First-principles data

PuPdIn (space group P6_3/mmc)
functional: r²SCAN
bare plasma frequency ω_pl: 2.87 eV
Fermi velocity v_F (rms): 2.83 ×10⁵ m/s
ρλ: 19.0 ×10⁻¹⁶ Ω m²
smallest principal plasma frequency: 2.72 eV
maximum Drude plasma frequency: 3.15 eV
ρλ product along the best axis: 16.0 ×10⁻¹⁶ Ω m²